Within LAK with a full core hole on r2SCAN geometries, an O atom (neighbours Ga at 1.87 Å (which has 4 O), Ga at 1.95 Å (5 O), In at 2.16 Å (5 O), Zn at 2.24 Å (6 O)) in amorphous In-Ga-Zn oxide (In:Ga:Zn = 2:2:1) (defect-free, quenched sample 3, 1 eV broadening, energy scale calibrated to ZnO's measured peak) (remark: such values missed their lab check; a learned potential made the glass) is found to have an onset of the O K-edge absorption (where the cross-section reaches 0.25 Mb) of 532.29 eV, a centroid of the O K-edge absorption (over 528 to 548 eV) of 538.81 eV, a peak energy of the O K-edge absorption (1st of 3 peaks) of 535.4 eV, a peak energy of the O K-edge absorption (2nd of 3 peaks) of 540.5 eV and a peak energy of the O K-edge absorption (3rd of 3 peaks) of 545.3 eV.
Within r2SCAN on HSE06 geometries, the oxygen-vacancy pair (OAs–VGa) in As1 Ga1 (charge -1, spin 1/2, about Cs symmetry, nucleus: As with 4 Ga at 2.45 to 2.47 Å, 4.16 Å from the atom with the most spin, mean of 2 alike, the lower in isotropic coupling's size of 2 such) is found to have a net spin on the atom (in its Voronoi cell) of 0.022 electrons.
Within ωB97M-V//r2SCAN+rVV10, the etch step *Zn + *OH + HI(g) → *Zn-I + H2O(g) (HI turning OH into H2O, with its I going to Zn) on OH-terminated a-InGaZnO4, 6.9 OH/nm² (lateral cell area of 1.16 nm²) (remark: not checked against measurements; one patch of a glass that a learned potential made; the surface is metastable, as it has a lower form) is found to have an adsorption energy before reaction (negative if bound) of -0.42 eV, a reaction energy (from the separated reactants to the separated products) of -1.04 eV, a reaction energy (from the separated reactants to the adsorbed products, before desorption) of -1.29 eV and a desorption energy of the gaseous product of 0.24 eV.
Within rev-vdW-DF2, the surface reaction Ir(CH2CHCH2)2(ads) + H(ads) → Ir(CH2CHCH2)(ads) + CH3CHCH2(ads) on Al/Ir-terminated IrAl(110) (remark: this method missed its lab check; a bond is so stretched that an adsorbate may be little more than its pieces; the path may not begin at the reactant's pose) is found to have an activation barrier from the separately adsorbed reactants of 0.85 eV.
gaseous Mo(NH2)(OH)Cl3 was studied in ωB97M-V//ωB97X-D3(BJ), where its ground-state spin multiplicity equals 2.
A surface Al atom (bonded to 6 Ni and 2 Al, and to N of the adsorbate; 0.2 Å above the adsorbate-free surface's top heavy atom) beside intact adsorbed HNMe2 on clean NiAl(110) surface (adsorption density 1.08 nm⁻²) was studied in PBEsol ΔSCF on r2SCAN+rVV10 geometries (remark: its lab check passed, but had no case like this), where its core-level Al 2p3/2 binding-energy shift (relative to the substrate's own line) equals 0.30 eV.
Within RPBE at r2SCAN's lattice, the boron-manganese pair (B_Si–Mn_i) in Si (charge +1, C3v symmetry, local vibrational mode: the only one) is found to have a harmonic wavenumber (64-site cell, one k-point) of 654 cm-1.
The band of the bend of PH bonded to two In and P (the higher in wavenumber of 2 such; 4 modes per cell) on InP(100)-(2×2), ending in P dimers with one H each (lateral cell size 1.4 nm²) was studied in rev-vdW-DF2 (remark: not checked against measurements), where its infrared intensity (per cell, field normal to the surface) equals 1.0 km/mol.
Within LAK on r2SCAN geometries, H-doped β-Ga2O3 (C2/m, 2.78% of O sites substituted, 1.6×10²¹ cm⁻³) (periodic supercell, dopant charge state q = 0, site next to 3 Ga (1 on tetrahedral sites), undoped r2SCAN cell parameters, site point group m, SOC not included) (remark: the same calculation in HSE06 missed its lab check; another form is close in energy, and other methods may prefer it) is found to have a rise of the absorption edge (undoped host with as many electrons in rigid bands) of 1.350 eV, an optical effective mass (undoped host with as many electrons in rigid bands) of 0.483 m_e and a unscreened plasma energy (undoped host with as many electrons in rigid bands) of 2.13 eV.
Within transition-state theory with Eckart tunneling on ωB97M-V//ωB97X-D3(BJ), the O-atom transfer Ni(CO)3(g) + N2O(g) → NiO(CO)3(g) + N2(g) (remark: this method missed its lab check on rates; needs a change of spin, so may be far slower; a far lower saddle may exist; a path in another spin may be far faster) is found to have a log10 of the reaction probability per collision (100 °C, triplet path, high-pressure limit) of -31.4, a log10 of the reaction probability per collision (200 °C, triplet path, high-pressure limit) of -25.3, a log10 of the reaction probability per collision (300 °C, triplet path, high-pressure limit) of -21.4 and a log10 of the reaction probability per collision (400 °C, triplet path, high-pressure limit) of -18.6.
As on Ga's site in β-Ga2O3 (C2/m) (on the 4i site with 6 O neighbours at a mean 2.00 Å) was studied in r2SCAN with HSE06 band edges (remark: a further charge may be stable), where its highest stable charge equals 2 e and its lowest stable charge equals 0.00 e.
Within transition-state theory on ωB97M-V//r2SCAN+rVV10, the reaction [CHO2]* + Ru(EtCp)2 → EtCp* + [CHO2]Ru(EtCp) (Ru(EtCp)2 = bis(ethylcyclopentadienyl)ruthenium) at a full inhibitor layer of HCOOH (bound by HCOOH + NH2* → CHO2* + NH3; 4.3 per nm²) on a-Si3N4 surface bearing 4.3 NH2 groups and 4.3 NH groups per nm² (A = 1.16 nm², P = 10 Pa) (remark: not checked against measurements; a higher saddle may lie on the way; from a constrained structure, not a true saddle; its edge-sharing tetrahedra may be unusually reactive; one patch of a glass that a learned potential made; the slab has a lower form; with estimated vibrations) is found to have a log10 of the rate constant of the reaction from the adsorbed state in s⁻¹ (250 °C) of -30.7.
gaseous RuH(NHSi(OSiH3)3)(dmbd)(CO)2 (dmbd: 2,3-dimethylbutadiene) was studied in ωB97X-D3(BJ), where its dipole moment equals 5.32 D.
Within HSE06, Lu2 Zn17 (R-3m, rhombohedral) (r2SCAN-optimized geometry) is found to have a ballistic conductance per area (across the (0001) plane) of 0.388 ×10¹⁵ S/m², a ballistic conductance per area (across the (10-10) plane) of 0.380 ×10¹⁵ S/m², a ballistic conductance per area (across the (11-20) plane) of 0.376 ×10¹⁵ S/m² and a ballistic conductance per area (across the (10-11) plane) of 0.386 ×10¹⁵ S/m².
Within ωB97X-D3(BJ), gaseous CF3SO3H⁺ (doublet, cation of: trifluoromethanesulfonic acid) is found to have a Hirshfeld charge on each F atom of 0.05 e, a Hirshfeld charge on the C atom of 0.34 e, a Hirshfeld charge on the S atom of 0.61 e, a Hirshfeld charge on the OH group of 0.18 e, a least positive Hirshfeld charge on one O atom that bears no H of -0.15 e and a most positive Hirshfeld charge on one O atom that bears no H of -0.13 e.
the reaction AlH(CH3)2Cl* → AlH(CH3)2* + Cl* on Al-terminated θ-CuAl2(001) was studied in harmonic transition-state theory on optB88-vdW//rev-vdW-DF2 (remark: the same calculation in rev-vdW-DF2 missed its lab check on barriers; an adsorbate has partly split), where its log10 of the forward rate constant in s⁻¹ (200 °C) equals 9.7, its log10 of the forward rate constant in s⁻¹ (300 °C) equals 10.2 and its log10 of the forward rate constant in s⁻¹ (400 °C) equals 10.6.